formula; case; theory; remark; result
the reaction SiI2CH3* → SiICH3* + I* on Si-terminated Mo3Si(110); -; harmonic transition-state theory on optB88-vdW//rev-vdW-DF2; the same calculation in rev-vdW-DF2 missed its lab check on barriers; "log10 of the forward rate constant in s⁻¹ (200 °C) 11.0; log10 of the forward rate constant in s⁻¹ (300 °C) 11.4; log10 of the forward rate constant in s⁻¹ (400 °C) 11.6; log10 of the backward rate constant in s⁻¹ (300 °C, per site at unit coverages) 11.4"
surface reaction Rh(CH2CHCH2)(CH2CHCH)(a) → Rh(CH2CHCH2)(a) + CH2CHCH(a) on Si-terminated MnP-structured RhSi(011) (axes b < a < c); -; harmonic transition-state theory on r²SCAN+rVV10//rev-vdW-DF2; "the same calculation in rev-vdW-DF2 missed its lab check on barriers; the saddle has no imaginary mode on a rigid slab; the barrier may be too low, as DFT didn't follow the whole path"; "log10 of the forward rate constant in s⁻¹ (200 °C) 7.5; log10 of the forward rate constant in s⁻¹ (300 °C) 8.6; log10 of the forward rate constant in s⁻¹ (400 °C) 9.3; log10 of the backward rate constant in s⁻¹ (300 °C, per site at unit coverages) 5.1"
the reaction Al(C2H5)F2* → Al(C2H5)F* + F* on Al/Rh-terminated RhAl(110); -; harmonic transition-state theory on RPBE//rev-vdW-DF2; -; "log10 of the forward rate constant in s⁻¹ (200 °C) 7.3; log10 of the forward rate constant in s⁻¹ (300 °C) 8.4; log10 of the forward rate constant in s⁻¹ (400 °C) 9.1; log10 of the backward rate constant in s⁻¹ (300 °C, per site at unit coverages) 11.6; log10 of the reaction probability per collision from the gas (300 °C) -0.8"
reaction Ru(CH3)Cp(CO)2* → Ru(cyclo[CCHCHCHCH])(CH3)(CO)2* + H* on Ru(0001); -; harmonic transition-state theory on optB88-vdW//rev-vdW-DF2; "the same calculation in rev-vdW-DF2 missed its lab check on barriers; it probably has a faster way to split"; "log10 of the forward rate constant in s⁻¹ (200 °C) 10.7; log10 of the forward rate constant in s⁻¹ (300 °C) 11.0; log10 of the forward rate constant in s⁻¹ (400 °C) 11.3; log10 of the backward rate constant in s⁻¹ (300 °C, per site at unit coverages) -2.8; log10 of the reaction probability per collision from the gas (300 °C) 0.0"
CH3CHOH(ads) → CH3CHO(ads) + H(ads) on the Mo(110) surface; -; harmonic transition-state theory on rev-vdW-DF2; this method missed its lab check on barriers; "log10 of the forward rate constant in s⁻¹ (200 °C) 9.0; log10 of the forward rate constant in s⁻¹ (300 °C) 9.6; log10 of the forward rate constant in s⁻¹ (400 °C) 10.1; log10 of the backward rate constant in s⁻¹ (300 °C, per site at unit coverages) -2.5"
reaction HCl* → Cl* + H* on Si-terminated CoSi2(111) precovered with 8.1 Cl per nm²; surface cell area 1.12 nm²; harmonic transition-state theory on r²SCAN+rVV10//rev-vdW-DF2; "the same calculation in rev-vdW-DF2 missed its lab check on clean surfaces' barriers; the surface itself rearranges; the barrier may be too high, as the path starts above the reactants' lowest state"; "log10 of the forward rate constant in s⁻¹ (200 °C) -8.1; log10 of the forward rate constant in s⁻¹ (300 °C) -4.8; log10 of the forward rate constant in s⁻¹ (400 °C) -2.6; log10 of the backward rate constant in s⁻¹ (300 °C, per site at unit coverages) 1.4"
reaction CH3CH(C)NCHC* + O* → CH3C(C)NCHC* + OH* on the Ni(111) surface; -; harmonic transition-state theory on rev-vdW-DF2; this method missed its lab check on barriers; "log10 of the forward rate constant in s⁻¹ (200 °C, per site at unit coverages) 5.1; log10 of the forward rate constant in s⁻¹ (300 °C, per site at unit coverages) 6.5; log10 of the forward rate constant in s⁻¹ (400 °C, per site at unit coverages) 7.5; log10 of the backward rate constant in s⁻¹ (300 °C, per site at unit coverages) 2.8"
HCl(a) → Cl(a) + H(a) dissociation step on the Al/Co-terminated CoAl(110) facet; -; harmonic transition-state theory on rev-vdW-DF2; "this method missed its lab check on barriers; the saddle is mainly another motion than the bond's breaking"; "log10 of the forward rate constant in s⁻¹ (200 °C) 11.9; log10 of the forward rate constant in s⁻¹ (300 °C) 12.0; log10 of the forward rate constant in s⁻¹ (400 °C) 12.0; log10 of the backward rate constant in s⁻¹ (300 °C, per site at unit coverages) -4.3; log10 of the reaction probability per collision from the gas (300 °C) -0.2"